First-principles data

## a-InGaZnO4 at a low density of 5.53 g/cm³, O atom (neighbours Ga at 1.84 Å (which has 3 O), Zn at 1.95 Å (4 O), In at 2.16 Å (6 O); 3.06 Å from the defect) at an O vacancy (charge 0; the missing O was bonded to 1 In, 2 Ga and 1 Zn; nearest metals Ga at 1.7 Å, Zn at 1.8 Å, In at 2.4 Å, Ga at 2.5 Å and Ga at 3.4 Å)
HSE06 ΔSCF on r2SCAN geometries results
remark: not checked against measurements; a learned potential made the glass
O 1s core-level shift (CLS) from the mean O binding energy in the pristine film: -1.11 eV